Computed values

1. TiNi$_2$Si$_6$ in P$\bar{3}$m1, (10$\bar{1}$0) surface, 6.4 Å slab: PET-OMat-S (machine-learned potential) surface energy γ 1.41 J m-2